Compound; Space group; System; Functional; Remark; Result
Pb7SnTe8; Fm-3m; -; HSE06 hybrid DFT; -; theoretical band gap 0.73 eV
RePt2; Immm; -; r2SCAN meta-GGA; -; "shear modulus 158 GPa; Young's modulus 409 GPa"
Zn16GaGe15N32; P1; -; r2SCAN meta-GGA; -; "shear modulus 95 GPa; Young's modulus 243 GPa"
IrSiS; P21/c; -; HSE06 hybrid DFT; -; theoretical band gap 1.81 eV
Lu3Ti2Pt3; P63/mcm; -; r2SCAN meta-GGA; -; "shear modulus 38 GPa; Young's modulus 102 GPa"
KNaTa2O6; Fm-3m; (211) surface; r2SCAN meta-GGA; may be polar; surface energy 2.55 J/m2
Na2CaCl4; Pbam; -; HSE06 hybrid DFT; -; theoretical least direct gap 6.56 eV
LiCuO2; P21/c; -; r²SCAN+U, with faces that a learned potential relaxed and DFT didn't; -; formation energy of a 5 nm particle, from slabs that a learned potential relaxed and DFT didn't -1.152 eV per atom
Ag4Si5O12; I-4; -; r2SCAN meta-GGA; -; "shear modulus 15 GPa; Young's modulus 37 GPa"
SrNbON; P63mc; (11-22) surface; r2SCAN meta-GGA; may be polar; surface energy 1.02 J/m2
VNiPt2; Pmmn; -; r2SCAN meta-GGA; -; volume 13.4 Å³/atom
Mg7CdO8; P4/mmm; -; HSE06 hybrid DFT; -; magnetic moment 0.00 μB/atom
lutetium(III) telluride (Lu2Te3); R-3m; -; HSE06+D3; -; magnetic moment 0.00 μB/atom
Ca3Ga; Pnma; -; r2SCAN meta-GGA; the magnetic order is undecided; magnetic moment 0.24 μB/atom
Pb4Mg2Nb3SbO20; Cm; -; r2SCAN meta-GGA; -; theoretical band gap 0.57 eV
La3Mg3HfNbO12; Ia-3; -; r2SCAN meta-GGA; -; bulk modulus 141 GPa
InGaSe3; P31c; (10-10) surface; r²SCAN+rVV10; perhaps lowered by a distortion; surface energy 0.52 J/m2
ordered Ga0.25Al0.75Sb0.25As0.75; Pmm2; (100) surface; r2SCAN meta-GGA; -; surface energy 0.74 J/m2
MnGa15As15Te; R3m; (10-11) surface; r2SCAN meta-GGA; may be polar; surface energy 0.73 J/m2
NbMoO4; I41md; -; r2SCAN meta-GGA; -; "largest atomic moment 0.50 μB; magnetisation 0.00 T; size of the spin polarisation at Fermi level 0.00 %; lead of parallel spins over the best other order -20 meV per magnetic atom"
Mg8Zr16N24H; P1; no spin; r2SCAN meta-GGA; -; theoretical band gap 0.00 eV
PbTiO4; P21/c; -; r²SCAN+rVV10; -; magnetic moment 0.00 μB/atom
Ca2BiSbO6; P21/c; -; r2SCAN meta-GGA; -; "density 6.17 g/cm³; energy above competing phases 29 meV/atom; cohesive energy 4.85 eV/atom"
ordered WTe0.5Se1.5; P63/mmc; -; r2SCAN meta-GGA; -; magnetic moment 0.00 μB/atom